First-principles data

Formula & Space group & System & Theory & Remark & Result \\
\hline
Ti$_{2}$NbMoAl$_{12}$ & Pmmm & - & GGA-PBEsol & - & density of states within about 0.4 eV of the Fermi level 0.304 states/eV per atom \\
Ba2LaRuO6 (barium lanthanum ruthenium oxide) & R-3 & - & LDA & doubtful: it includes the strain energy of another functional's geometry & energy of formation -2.71 eV/atom \\
Zr$_{3}$CN & R3c & neutral Zr vacancy, 30-atom cell & GGA-PBE & - & density of states within about 0.4 eV of the Fermi level 0.607 states/eV per atom \\
In3GaAl4P6As2 & Cm & - & PET-OMAD-S (machine-learned potential) & - & longitudinal speed of sound in a polycrystal 5.473 km/s; transverse speed of sound in a polycrystal 2.964 km/s; elastic Debye temperature 347.4 K \\